First-principles data

According to r2SCAN+D3(BJ), RbK4CuSb2 (R-3m, no. 166) (remark: doubtful: it includes the strain energy of another functional's geometry) has a formation energy from the elements of -0.49 eV per atom.
At the LDA level, thallium gallium ditelluride (P3m1, no. 156) (remark: doubtful: it includes the strain energy of another functional's geometry) shows a formation energy from the elements of -0.14 eV per atom.
According to r2SCAN, Pt2RhCu5 (I4/mmm) has a formation energy from the elements of -0.08 eV per atom.
At the HSE06 level, K2Tl3InCl6 (C2, no. 5) shows a formation energy from the elements of -1.37 eV per atom.
According to PET-OMat-S (machine-learned potential), Ni5Pt3Al2 (Pm, no. 6) has a formation energy from the elements of -0.44 eV per atom.
According to BEEF-vdW, Pb2CdSnSe4 (R-3m, no. 166) has a formation energy from the elements of -0.53 eV per atom.
According to LDA, LaGe2Al2 (I4/mmm, no. 139) (remark: doubtful: it includes the strain energy of another functional's geometry) has a formation energy from the elements of -0.44 eV per atom.
At the PBEsol level, titanium diarsenide (P6_422, no. 181) shows a formation energy from the elements of -0.57 eV per atom.
According to SOGGA11, K3AuS2 (R-3c, no. 167) (remark: doubtful: it includes the strain energy of another functional's geometry) has a formation energy from the elements of -0.70 eV per atom.
According to AM05, SnAu2InSb2 (P-4m2, no. 115) has a formation energy from the elements of -0.07 eV per atom.
At the r2SCAN level, SrAlAuS3 (Cmcm) shows a formation energy from the elements of -1.19 eV per atom.
According to revTPSS, AuSiP2 (P-4m2, no. 115) has a formation energy from the elements of 0.00 eV per atom.
According to r2SCAN, RbAuICl (R3m, no. 160) has a formation energy from the elements of -1.11 eV per atom.
According to rVV10, SnSTe (P3m1, no. 156) has a formation energy from the elements of -0.21 eV per atom.
At the r2SCAN+D3(BJ) level, Sn2GeSe6 (R-3, no. 148) shows a formation energy from the elements of -0.34 eV per atom.
According to optB88-vdW, ZrNb2Te6 (P-31m) has a formation energy from the elements of -0.57 eV per atom.
According to WC, C3Si11 (R3m, no. 160) (remark: doubtful: it includes the strain energy of another functional's geometry) has a formation energy from the elements of 0.28 eV per atom.
According to PBEsol, Sc2PbSb (R-3m, no. 166) has a formation energy from the elements of -0.65 eV per atom.
At the PBEsol level, ordered Hf0.5Zr1.5CN (Pmmm, no. 47) shows a formation energy from the elements of -1.49 eV per atom.
At the MACE-MPA-0 (machine-learned potential) level, Rb2SBr4I2 (C2/m, no. 12) shows a formation energy from the elements of -0.88 eV per atom.
At the PBEsol level, KAlSiO4 (I-4, no. 82) shows a formation energy from the elements of -2.84 eV per atom. In experiments on KAlSiO4 (kalsilite, P63), the formation enthalpy is -2131.4 kJ/mol (298.15 K).
According to PET-OMat-S (machine-learned potential), In2AsP (Cm) has a formation energy from the elements of -0.22 eV per atom.
According to HSE06, MgAs2 (P2_1/m, no. 11) has a formation energy from the elements of -0.20 eV per atom.
According to PBEsol, Hf3ZrCN3 (Pmmm, no. 47) has a formation energy from the elements of -1.78 eV per atom.
According to BEEF-vdW, ordered Al0.5In0.5P0.25As0.75 (C2/m, no. 12) has a formation energy from the elements of -0.07 eV per atom.
At the PET-MAD-S 1.6 (machine-learned potential) level, MgCd2BeSe4 (Pm, no. 6) shows a formation energy from the elements of -0.93 eV per atom.
According to r2SCAN, HfTi2Ag2NiAl3 (Amm2) has a formation energy from the elements of -0.29 eV per atom.
According to LAK, YAsO3 (R3m, no. 160) has a formation energy from the elements of -2.67 eV per atom.
According to r2SCAN, ordered RuAl0.75In2.25 (P1, no. 1) has a formation energy from the elements of -0.28 eV per atom.
According to HSE06, Zr2ZnGa (P4/mmm, no. 123) (remark: doubtful: it includes the strain energy of another functional's geometry) has a formation energy from the elements of -0.41 eV per atom.
At the r2SCAN level, GdAgO2 (R-3m, no. 166) shows a formation energy from the elements of -2.38 eV per atom.
According to r2SCAN, ScHfNi (P4/nmm, no. 129) has a formation energy from the elements of -0.28 eV per atom.